DFT results

Ca3Cu4Zn4 (I-43m, cubic) by DFT (r2SCAN) -> interband part of Im ε(ω) at a photon energy of 0.5 eV 148, interband part of Im ε(ω) at a photon energy of 0.75 eV 89, interband part of Im ε(ω) at a photon energy of 1 eV 49, interband part of Im ε(ω) at a photon energy of 1.25 eV 27, interband part of Im ε(ω) at a photon energy of 1.5 eV 15, interband part of Im ε(ω) at a photon energy of 2 eV 7.7